Computed values

With SevenNet-0 (machine-learned potential), we obtain for In₅AlN₃As₃ in P3m1 a minimum optical phonon frequency ω_min at the Γ point (imaginary modes negative) of 13.50 cm^-1.

With PET-OMat-S (machine-learned potential), we obtain for Pb₃S₂Se in P6₃/mmc a formation energy from the elements of -0.48 eV atom⁻¹.